{"compound": "solid B3N3Cl6 (SMILES ClB1N(Cl)B(Cl)N(Cl)B(Cl)N1Cl)", "system": "molecular crystal, space group R3, 1 formula unit per primitive cell", "method": "rev-vdW-DF2", "mean B-Cl bond length [Å]": 1.748, "mean B-N bond length [Å]": 1.443, "shortest intermolecular Cl-B contact [Å]": 3.47, "shortest intermolecular Cl-Cl contact [Å]": 3.47, "shortest intermolecular Cl-N contact [Å]": 3.50}